According to PET-OMAD-S (machine-learned potential), La₂YAlN in P4/mmm, tetragonal (remark: doubtful: the cell and its end members may not have kept one structure) has a mixing energy relative to La₃AlN and Y₃AlN in the Pm3̄m structure of 51.48 meV atom⁻¹.